Formula  Symmetry  Case  Theory  Remark  Result
TiPd₂  I4/mmm  (001) slab, 8.6 Å thick film  HISS  -  density of states within about 0.2 eV of the Fermi energy 0.647 states/eV per atom
Ni₅Si₂  Cccm  (010) slab, 11.0 Å thick film  hybrid DFT (HSE06)  -  density of states within about 0.2 eV of the Fermi energy 0.370 states/eV per atom
Co₃NiSiGe  Pmn2₁  (100) slab, 5.5 Å thick film  hybrid DFT (HSE06)  -  density of states within about 0.2 eV of the Fermi energy 0.221 states/eV per atom; spin polarisation of the electronic states near the Fermi level 28.23 %; maximum site-projected spin moment 1.889 μB
Sc3CuAl2  -  (101) film, about 12 Å thick ({310} on the underlying cubic axes)  hybrid DFT (HSE06)  -  density of states within about 0.2 eV of the Fermi energy 0.386 states/eV per atom
VCoSi  Pnma  (001) slab, 10.1 Å thick film  DFT-PBEsol  -  density of states within about 0.2 eV of the Fermi energy 1.134 states/eV per atom
Mg₄RhCu  I422  (100) slab, 9.5 Å thick film  DFT (r2SCAN)  -  density of states within about 0.2 eV of the Fermi energy 0.388 states/eV per atom
IrAu₂Zn₅  I4/mmm  (100) slab, 4.0 Å thick film  hybrid DFT (HSE06)  -  density of states within about 0.2 eV of the Fermi energy 0.283 states/eV per atom
NiAu₅In₄  C2/m  (110) slab, 11.8 Å thick film  SG4  -  density of states within about 0.2 eV of the Fermi energy 0.436 states/eV per atom
Ce2Si7  Cmmm  (110) surface, 22.8 Å film  hybrid DFT (HSE06)  -  density of states within about 0.2 eV of the Fermi energy 0.476 states/eV per atom
Zr₂AuAl₂  P4/mbm  (100) slab, 16.4 Å thick film  DFT (r2SCAN)  -  density of states within about 0.2 eV of the Fermi energy 0.449 states/eV per atom
Hf₂TiMoN₂  Amm2  (010) slab, 7.5 Å thick film  DFT-PBEsol  -  density of states within about 0.2 eV of the Fermi energy 0.725 states/eV per atom
Sc₅TiIn₆  Immm  (001) slab, 6.6 Å thick film  DFT (r2SCAN)  -  density of states within about 0.2 eV of the Fermi energy 0.860 states/eV per atom; spin polarisation of the electronic states near the Fermi level 4.44 %; maximum site-projected spin moment 1.522 μB
Ti₃FeRh₂  P4/mmm  -  DFT (r2SCAN)  -  density of states within about 0.2 eV of the Fermi energy 0.813 states/eV per atom
Pd₂AuGa₂  P4/mbm  (100) slab, 10.7 Å thick film  DFT (r2SCAN)  doubtful  density of states within about 0.2 eV of the Fermi energy 0.435 states/eV per atom
Y2HfRh2  P4/mbm  -  DFT-PBEsol  -  density of states within about 0.2 eV of the Fermi energy 0.727 states/eV per atom
Pt₃Si  Pnma  (001) slab, 11.0 Å thick film  DFT-PBEsol  -  density of states within about 0.2 eV of the Fermi energy 0.463 states/eV per atom
NbWMo  -  thin (110)-oriented layer, thickness ≈ 8 Å, indexed as {10-10} in the underlying hexagonal cell, Ta substituted for the outermost W  DFT (LDA)  -  density of states within about 0.2 eV of the Fermi energy 0.978 states/eV per atom
Mg₄La₂AuAg  Amm2  (110) slab, 8.0 Å thick film  DFT-PBEsol  -  density of states within about 0.2 eV of the Fermi energy 0.833 states/eV per atom
Mo₂RuNi  -  thin (100)-oriented layer, t_film ≈ 8 Å, surface ∥ parent {110}_tet  DFT (r2SCAN)  -  density of states within about 0.2 eV of the Fermi energy 0.839 states/eV per atom
Ca₄Zn₃Sn  R-3m  -  DFT (r2SCAN)  -  density of states within about 0.2 eV of the Fermi energy 0.632 states/eV per atom
Zr2Si  I4/mmm  (100) surface, 5.8 Å film  DFT-PBEsol  -  density of states within about 0.2 eV of the Fermi energy 1.091 states/eV per atom
TiWCr₂N₂  P4mm  (110) slab, 8.3 Å thick film  HSE12+SOC  -  density of states within about 0.2 eV of the Fermi energy 0.237 states/eV per atom
Y3Sc2  R-3m  (11-20) surface, 3.4 Å film  DFT (r2SCAN)  -  density of states within about 0.2 eV of the Fermi energy 2.405 states/eV per atom
Ta₃Mo₂Rh  Cmmm  (010) slab, 13.4 Å thick film  hybrid DFT (HSE06)  -  density of states within about 0.2 eV of the Fermi energy 0.552 states/eV per atom
BaNiZnAs₂  I-4m2  (100) slab, 4.1 Å thick film  DFT-PBEsol  -  density of states within about 0.2 eV of the Fermi energy 0.839 states/eV per atom
SrRhGa  P4/nmm  -  r²SCAN+SOC  -  density of states within about 0.2 eV of the Fermi energy 0.241 states/eV per atom
Ru₂RhPt  P4mm  (110) slab, 5.7 Å thick film  DFT (r2SCAN)  -  density of states within about 0.2 eV of the Fermi energy 1.337 states/eV per atom
Ir4Ni  R-3m  -  MS-B86bl  -  density of states within about 0.2 eV of the Fermi energy 1.098 states/eV per atom
BaAuAl₂Ge  I4mm  (100) slab, 6.6 Å thick film  SOGGA  -  density of states within about 0.2 eV of the Fermi energy 0.459 states/eV per atom
TiTa  P4/mmm  (101) slab, 10.3 Å thick film  hybrid DFT (HSE06)  -  density of states within about 0.2 eV of the Fermi energy 1.029 states/eV per atom
TaNi  P4/nmm  -  optB86b-vdW  -  density of states within about 0.2 eV of the Fermi energy 0.552 states/eV per atom; avg. Fermi velocity v_F 4.303 10⁵ m/s
BaIr2Sn2  P4/nmm  (100) surface, 6.8 Å film  TASK  -  density of states within about 0.2 eV of the Fermi energy 0.420 states/eV per atom